PBE gives Co3NiSi8 (Pm-3m) (remark: doubtful) an energy of mixing from NiSi2 and CoSi2 in the Fm-3m structure of -21.57 meV/atom.